DFT results

- reaction Ru(C6H6)(chd)* → Ru(cyclo[CH2CHCHCHCHCH])(C6H6)* + H* on Ru(0001) precovered with 7.5 O per nm², 1.59 nm² cell, chd: 1,3-cyclohexadiene: optB88-vdW//rev-vdW-DF2 (remark: the same calculation in rev-vdW-DF2 missed its lab check on clean surfaces' barriers; any barrier to entering the layer is left out) transition-state energy relative to the gas-phase reactant -0.25 eV
- the reaction N2H4* → 2 NH2* on Mo(110) precovered with 1.7 (CH3)3CN per nm², 1.75 nm² cell: RPBE//rev-vdW-DF2 (remark: any barrier to entering the layer is left out) transition-state energy relative to the gas-phase reactant -0.57 eV
- *Al(CH₃)₃ → *Al(CH₃)₂ + *CH₃ on Rh(111) (CH₃ precoverage 7.0 nm⁻²), 1.01 nm² cell: RPBE//rev-vdW-DF2 (remark: the saddle has no imaginary mode on a rigid slab; the saddle is mainly another motion than the bond's breaking) transition-state energy relative to the gas-phase reactant 2.25 eV